HSE06 hybrid DFT gives IrRu (Pm-3m, no. 221) (remark: doubtful) a volume of 14.8 Å³/atom. PET-OMat-S (machine-learned potential) gives RbMgAsBr5Cl (P1, no. 1) a transverse speed of sound in a polycrystal of 1.392 km/s and an elastic Debye temperature of 140.9 K. HSE06 hybrid DFT predicts that CuAgZnSiSTe3 (P1, no. 1) (biaxially strained by +1.6% in the (001) plane) (remark: without LO-TO splitting) has a highest zone-center phonon of 439 cm-1. AM05 predicts that CsRbIn2Cl6 (Cm, no. 8) has an electron effective mass of 1.36 m_e. DFT (PBEsol) gives LiScSn2O6 (R3, no. 146) a bulk modulus of 142 GPa. MS-PBEl gives Ti2TaMo3 (P2/m, no. 10) a density of states within about 0.2 eV of the Fermi level of 1.129 states/eV per atom. HSE06 hybrid DFT predicts that In2Sn2BiSb (P-4m2, no. 115) has a calculated band gap of 0.00 eV. PET-OMat-S (machine-learned potential) gives Au2ZnSiTe4 (I-42m, no. 121) a volume of 30.3 Å³/atom. PET-MAD-S 1.6 (machine-learned potential) predicts that Be3Cd5S8 (R3m) has a shear modulus (Hill average) of 21.12 GPa, a Young's modulus (Hill average) of 57.28 GPa, an elastic constant C11 of 86.50 GPa, an elastic constant C12 of 48.47 GPa, an elastic constant C13 of 47.51 GPa and an elastic constant C33 of 152.5 GPa. HSE06 hybrid DFT gives MgZn2CdS2Se2 (Pm, no. 6) a lattice constant a of 7.052 Å, a lattice constant b of 4.045 Å, a lattice constant c of 7.050 Å, a density of 4.304 g/cm³, a mean distance to the nearest neighbour of 2.427 Å and a β of the conventional cell of 110.1 °. r2SCAN meta-GGA gives CsZnInBr2Cl4 (C2, no. 5) a static dielectric constant of 7.4. HSE06 hybrid DFT gives Sr2LaTaO6 (R-3) a calculated band gap of 5.20 eV. evGW0@r2SCAN predicts that GaAs (P4_2/mnm, no. 136) (biaxially strained by +2.4% in the (001) plane) has a calculated smallest direct gap of 1.243 eV. Experimentally, unstrained GaAs (cubic, F-43m) has a band gap of 1.42 eV (direct). HISS predicts that PbHgTe2 (Pmn2_1, no. 31) (P = 1 GPa) has a calculated smallest direct gap of 1.287 eV. r2SCAN meta-GGA predicts that KAuI2 (C2/m) (on the lattice of TlAuI2) has a calculated band gap of 2.73 eV. rSCAN gives MgHfPtZn (F-43m) (-0.75% biaxial strain in the (001) plane) a density of states within about 0.2 eV of the Fermi level of 0.428 states/eV per atom and a mean Fermi velocity of 4.546 10⁵ m/s. r2SCAN meta-GGA gives BaSr2NiS2O2 (P1, no. 1) a highest zone-centre vibration of the computed cell of 600.3 cm⁻¹ and a largest spin moment on one atom of 1.412 μB. DFT (PBEsol) gives Sr2AuSb (P4/mmm, no. 123) a lowest optical phonon at the zone centre (negative if imaginary) of 33.96 cm⁻¹. DFT (PBEsol) predicts that BeZn2CdTe4 (P-42m, no. 111) (remark: without LO-TO splitting) has a highest zone-center phonon of 418 cm-1. HSEsol predicts that Au2Nb3 (I4/mmm, no. 139) (P = 3 GPa) has a calculated band gap of 0.00 eV. DFT (PBEsol) predicts that Li4Si2SeS5 (P1, no. 1) has a formation energy of -1.05 eV/atom. TPSS gives AlBr2I (P6_3/mmc, no. 194) a density of states within about 0.2 eV of the Fermi level of 0.795 states/eV per atom. HSE06 hybrid DFT predicts that Co2C (Pnnm) (-2.25% biaxial strain in the (001) plane) has a density of states within about 0.2 eV of the Fermi level of 0.441 states/eV per atom, an energy relative to the unstrained cell of 13.53 meV/atom and a mean in-plane stress, positive in tension of -11.40 GPa. HSE06 hybrid DFT predicts that In3GaSb4 (I-42m, no. 121) has an electron effective mass of 0.02 m_e.